Calculated properties

Within DFT (r2SCAN), monoclinic Ag5Au2Zn12 in C2/m is found to have a Fermi-level DOS projected onto Ag 4d orbitals (per eV per Ag atom) of 0.032, a Fermi-level DOS projected onto Au 5d orbitals (per eV per Au atom) of 0.045 and a Fermi-level DOS projected onto Zn 3d orbitals (per eV per Zn atom) of 0.005.

tetragonal Yb2NpO6 in P42/mnm was studied in r²SCAN+U, where its distance to the convex hull equals 6 meV atom⁻¹ and its crystallographic density Dx equals 8.86 g/cc.

TiTaRhPt in I-4m2 was studied in DFT (r2SCAN), where its DOS at EF with SOC equals 0.61 per eV per atom and its cohesive energy Ec including the spin-orbit interaction equals 6.31 eV atom⁻¹.

monoclinic Tl2Te3 in Cc was studied in r²SCAN+rVV10, where its G equals 7.8 GPa, its E equals 20.9 GPa, its Poisson coefficient equals 0.34, its crystallographic density Dx equals 7.53 g/cc, its modulus of hydrostatic compression equals 22.1 GPa and its AU equals 0.64. In experiments on it, the density is 7.988 g/cm³ (monoclinic, X-ray density, X-ray diffraction).

Within r²SCAN+rVV10, triclinic Pr6RuBr10 in P-1 is found to have an avg. Bader charge (Pr) of 1.66 e, an avg. Bader charge (Ru) of -2.49 e and an avg. Bader charge (Br) of -0.75 e.

Within DFT (r2SCAN), orthorhombic Sr5NbN5 in Pbcm is found to have an energy separation between the two highest valence bands of 0.00 eV.

Within DFT (r2SCAN), monoclinic ScZrCo in Cm is found to have an avg. Bader charge (Sc) of 1.31 e, an avg. Bader charge (Zr) of 0.75 e and an avg. Bader charge (Co) of -2.06 e.

Within r²SCAN with spin–orbit coupling, cubic TiV2W in Fm-3m is found to have a Ti orbital moment for magnetization along the a axis of -0.017 Bohr magnetons, a V orbital moment for magnetization along the a axis of -0.040 Bohr magnetons and a W orbital moment for magnetization along the a axis of -0.029 Bohr magnetons.